First-principles data

[r2SCAN+rVV10] short-circuited Mo(110)/Pca2_1-Hf0.5Zr0.5O2(001)/Mo(110) heterostructure, 8 cation planes thick, ordered alloy, bcc Mo strained to fit the film, abrupt single-domain model, polarization counted from cubic fluorite, with Sc in place of all the outermost cations and 1/2 O removed for each outermost cation at its top interface, polarized away from the top interface, at the interface that the polarization points toward (remark: not checked against measurements; the film reconstructed here): 2D density of Zr(film)···Mo(electrode) close contacts = 13.9 per nm², shortest Zr(film)–Mo(electrode) distance = 2.81 angstrom, mean contact distance d(Zr_film–Mo_electrode) = 3.20 angstrom